Simulation summary

HSE06 gives the (Ta_Hf–Lu_Hf) defect complex in monoclinic HfO2 in No. 14 (in its lowest form at each charge) (remark: the supercell may bias an open shell's anisotropy; not checked against measurements) a lowest principal value of the elastic dipole tensor for q = +1, EF = E_VBM (positive = expansive) of 1.5 eV, a middle of the three eigenvalues of the elastic dipole P, charge state q = +1, Fermi level pinned at the VBM, P > 0 for expansion of 2.8 eV and an elastic dipole tensor, max. principal value (q = +1, EF at VBM, > 0 for expansion) of 3.7 eV.